Computed values

At the LC-ωPBE-D3(BJ)/SMD//B3LYP-D4 with no outer waters and a literature proton hydration energy level, the solution-phase equilibrium [Au(C2H9N2)(OH)]⁺ ⇄ [Au(C2H8N2)(OH)] + H⁺ (solvent: water) (ligand, in any protonation state: ethylenediamine) (remark: the same calculation in ωB97M-V/SMD missed its lab check; the method's mean absolute error on like measurements is 4.1 log units) shows a pKa at 25 °C of 9.1. According to PBE0-D3(BJ)/SMD//B3LYP-D4 with 12 explicit outer waters, the aqueous equilibrium [Ta(C6H5O7)(OH)3]⁻ ⇌ [TaO(C6H5O7)(OH)2]²⁻ + H⁺ (ligand, in any protonation state: citrate) (remark: the same calculation in ωB97M-V/SMD missed its lab check; the method's mean absolute error on like measurements is 2.2 log units) has a pKa at 25 °C of 5.8. At the LC-ωPBE-D3(BJ)/SMD//B3LYP-D4 with no outer waters and a literature proton hydration energy level, the aqueous-phase deprotonation [Hg(C6H5N3)(H2O)5]²⁺ → [Hg(C6H5N3)(OH)(H2O)2]⁺ + H⁺ + 2 H2O (ligand, in any protonation state: benzotriazole) (remark: the same calculation in ωB97M-V/SMD missed its lab check; the method's mean absolute error on like measurements is 4.1 log units) shows a pKa at 25 °C of -3.0. According to ωB97M-V/SMD//B3LYP-D4 with 12 explicit outer waters, the protolytic equilibrium [Al(C10H13N2O8)(H2O)] ⇌ H⁺ + [Al(C10H12N2O8)]⁻ + H2O in aqueous medium (ligand, in any protonation state: ethylenediaminetetraacetate) (remark: this method missed its lab check; the method's mean absolute error on like measurements is 1.6 log units) has a pKa at 25 °C of 1.2 and a standard Gibbs energy of reaction at 25 °C of 6.7 kJ/mol. According to ωB97M-V/SMD//B3LYP-D4 with 12 explicit outer waters, the solution-phase equilibrium [Ba(OH)(H2O)7]⁺ ⇄ [Ba(OH)2(H2O)6] + H⁺ (solvent: water) (remark: this method missed its lab check; the method's mean absolute error on like measurements is 1.6 log units) has a pKa at 25 °C of 15.5 and a standard Gibbs energy of reaction at 25 °C of 88.7 kJ/mol. According to ωB97M-V/C-PCM//B3LYP-D4 with no outer waters and a literature proton hydration energy, the solution-phase equilibrium [Mn(C6H5O2)(H2O)4]⁺ ⇄ [Mn(C6H4O2)(H2O)4] + H⁺ (solvent: water) (ligand, in any protonation state: catecholate) (remark: the same calculation in ωB97M-V/SMD missed its lab check) has a pKa at 25 °C of 7.9. At the DLPNO-CCSD(T)/CBS//B3LYP-D4 plus ωB97M-V/SMD solvation with no outer waters and a literature proton hydration energy level, the dissociation of aqueous [Ru(SO4)(H2O)5] into H⁺ and [Ru(SO4)(OH)(H2O)4]⁻ (ligand, in any protonation state: sulfate) (remark: the same calculation in ωB97M-V/SMD missed its lab check; the method's mean absolute error on like measurements is 4.4 log units; a structure keeps a stray imaginary mode) shows a pKa at 25 °C of 13.3. According to PBE0-D3(BJ)/SMD//B3LYP-D4 with no outer waters and a literature proton hydration energy, [Hf(H3SiO4)(OH)(H2O)5]²⁺ = [Hf(H3SiO4)(OH)2(H2O)3]⁺ + H2O + H⁺ (aqueous) (ligand, in any protonation state: silicate) (remark: the same calculation in ωB97M-V/SMD missed its lab check; the method's mean absolute error on like measurements is 4.1 log units) has a pKa at 25 °C of -2.5. At the ωB97M-V/C-PCM//B3LYP-D4 with no outer waters and a literature proton hydration energy level, the solution-phase equilibrium [Pt(CH3N5)(OH)(H2O)2]⁺ ⇄ [Pt(CH2N5)(OH)(H2O)2] + H⁺ (solvent: water) (ligand, in any protonation state: 5-aminotetrazolate) (remark: the same calculation in ωB97M-V/SMD missed its lab check) shows a pKa at 25 °C of 1.1. According to ωB97M-V/SMD//B3LYP-D4 with 12 explicit outer waters, the aqueous equilibrium [Co(C10H13N2O8)(H2O)]⁻ ⇌ [Co(C10H12N2O8)(H2O)]²⁻ + H⁺ (ligand, in any protonation state: ethylenediaminetetraacetate) (remark: this method missed its lab check; the method's mean absolute error on like measurements is 1.6 log units) has a pKa at 25 °C of -0.1 and a standard Gibbs energy of reaction at 25 °C of -0.5 kJ/mol. At the PBE0-D3(BJ)/SMD//B3LYP-D4 with no outer waters and a literature proton hydration energy level, the dissociation of [AsO2(C2H3O2)(OH)]⁻ into [AsO3(C2H3O2)]²⁻ and H⁺ in water (ligand, in any protonation state: acetate) (remark: the same calculation in ωB97M-V/SMD missed its lab check; the method's mean absolute error on like measurements is 4.1 log units) shows a pKa at 25 °C of 13.6. At the r²SCAN-D4/SMD//B3LYP-D4 with no outer waters and a literature proton hydration energy level, the aqueous-phase reaction In(C10H13N2O8)(H2O) + H2O → In(C10H12N2O8)(H2O)2⁻ + H⁺ (ligand, in any protonation state: ethylenediaminetetraacetate) (remark: the same calculation in ωB97M-V/SMD missed its lab check; the method's mean absolute error on like measurements is 4.0 log units) shows a pKa at 25 °C of 2.2. At the ωB97M-V/SMD//B3LYP-D4 with 12 explicit outer waters level, [La(C4H5O6)(H2O)8]²⁺ = [La(C4H4O6)(H2O)7]⁺ + H2O + H⁺ (aqueous) (ligand, in any protonation state: L-tartrate) (remark: this method missed its lab check; the method's mean absolute error on like measurements is 1.6 log units) shows a pKa at 25 °C of 2.0 and a standard Gibbs energy of reaction at 25 °C of 11.4 kJ/mol. At the PBE0-D3(BJ)/SMD//B3LYP-D4 with 12 explicit outer waters level, the dissociation of aqueous [WO2(C2H4NO2)(C2H5NO2)(OH)] into H⁺ and [WO3(C2H4NO2)(C2H5NO2)]⁻ (ligand, in any protonation state: glycinate) (remark: the same calculation in ωB97M-V/SMD missed its lab check; the method's mean absolute error on like measurements is 2.2 log units) shows a pKa at 25 °C of 0.1. At the PBE0-D3(BJ)/SMD//B3LYP-D4 with 12 explicit outer waters level, the protolytic equilibrium [WOF(OH)2(H2O)2] ⇌ H⁺ + [WOF(OH)3]⁻ + H2O in aqueous medium (remark: the same calculation in ωB97M-V/SMD missed its lab check; the method's mean absolute error on like measurements is 2.2 log units) shows a pKa at 25 °C of 3.8. According to PBE0-D3(BJ)/SMD//B3LYP-D4 with 12 explicit outer waters, the aqueous-phase reaction B(C4H4O6)(OH) + H2O → B(C4H4O6)(OH)2⁻ + H⁺ (ligand, in any protonation state: L-tartrate) (remark: the same calculation in ωB97M-V/SMD missed its lab check; the method's mean absolute error on like measurements is 2.2 log units) has a pKa at 25 °C of -1.5. At the DLPNO-CCSD(T)/CBS//B3LYP-D4 plus ωB97M-V/SMD solvation with no outer waters and a literature proton hydration energy level, the aqueous equilibrium [Pt(NO3)(H2O)3]⁺ ⇌ [Pt(NO3)(OH)(H2O)2] + H⁺ (ligand, in any protonation state: nitrate) (remark: the same calculation in ωB97M-V/SMD missed its lab check; the method's mean absolute error on like measurements is 4.4 log units) shows a pKa at 25 °C of -0.2. According to PBE0-D3(BJ)/SMD//B3LYP-D4 with no outer waters and a literature proton hydration energy, the solution-phase equilibrium [Au(HSO4)(OH)(H2O)2]⁺ ⇄ [Au(SO4)(OH)(H2O)2] + H⁺ (solvent: water) (ligand, in any protonation state: sulfate) (remark: the same calculation in ωB97M-V/SMD missed its lab check; the method's mean absolute error on like measurements is 4.1 log units) has a pKa at 25 °C of -8.9. At the PBE0-D3(BJ)/SMD//B3LYP-D4 with no outer waters and a literature proton hydration energy level, the aqueous-phase deprotonation reaction [Ru(C2H8N2)(H2O)4]²⁺ → [Ru(C2H8N2)(OH)(H2O)3]⁺ + H⁺ (ligand, in any protonation state: ethylenediamine) (remark: the same calculation in ωB97M-V/SMD missed its lab check; the method's mean absolute error on like measurements is 4.1 log units) shows a pKa at 25 °C of 12.6. At the ωB97M-V/SMD//B3LYP-D4 with 12 explicit outer waters level, the aqueous-phase deprotonation reaction [Al(C2H4NO2)(H2O)4]²⁺ → [Al(C2H4NO2)(OH)(H2O)3]⁺ + H⁺ (ligand, in any protonation state: glycinate) (remark: this method missed its lab check; the method's mean absolute error on like measurements is 1.6 log units) shows a pKa at 25 °C of 3.3 and a standard Gibbs energy of reaction at 25 °C of 19.0 kJ/mol. According to r²SCAN-D4/SMD//B3LYP-D4 with no outer waters and a literature proton hydration energy, the protolytic equilibrium [Cd(SO4)(H2O)5] ⇌ H⁺ + [Cd(SO4)(OH)(H2O)3]⁻ + H2O in aqueous medium (ligand, in any protonation state: sulfate) (remark: the same calculation in ωB97M-V/SMD missed its lab check; the method's mean absolute error on like measurements is 4.0 log units) has a pKa at 25 °C of 12.0. According to r²SCAN-D4/SMD//B3LYP-D4 with 12 explicit outer waters, the aqueous equilibrium [MoO2(HPO4)(OH)(H2O)2]⁻ ⇌ [MoO3(HPO4)]²⁻ + 2 H2O + H⁺ (ligand, in any protonation state: phosphate) (remark: the same calculation in ωB97M-V/SMD missed its lab check; the method's mean absolute error on like measurements is 2.6 log units) has a pKa at 25 °C of 1.7. According to LC-ωPBE-D3(BJ)/SMD//B3LYP-D4 with no outer waters and a literature proton hydration energy, the conversion of aqueous [Hg(C2H5NO2)(OH)]⁺ and H2O into [Hg(C2H4NO2)(OH)(H2O)] and H⁺ (ligand, in any protonation state: glycinate) (remark: the same calculation in ωB97M-V/SMD missed its lab check; the method's mean absolute error on like measurements is 4.1 log units) has a pKa at 25 °C of 4.0. According to ωB97M-V/C-PCM//B3LYP-D4 with no outer waters and a literature proton hydration energy, the aqueous equilibrium [Cd(C6H6O7)(H2O)3] + 2 H2O ⇌ [Cd(C6H5O7)(H2O)5]⁻ + H⁺ (ligand, in any protonation state: citrate) (remark: the same calculation in ωB97M-V/SMD missed its lab check) has a pKa at 25 °C of 6.0.